Computed values

When perovskite CdCsF₃ (+1% biaxial strain parallel to (111)) is calculated with DFT-PBE (remark: without LO-TO splitting), the top zone-centre optical mode is 326 cm-1.

We ran LAK on the lead hafnium niobium oxide Pb₃Hf₂NbO₉ (P4/mmm, tetragonal) (remark: doubtful) and found that its electronic density of states near the Fermi level (within about 0.4 eV) is 0.207 states/eV per atom.

We ran PBE+D3(BJ) on MoS₂Te₆W₃ (Pm, monoclinic) (P = 4 GPa) and found that its longest S–neighbour distance in the first coordination sphere is 2.403 Å and its relative volume variation is -6.525 %.

We ran DFT-HSE06 on ordered Cd₀.₅Zn₀.₅S (P3m1, trigonal) and found that its calculated min. direct gap is 2.276 eV.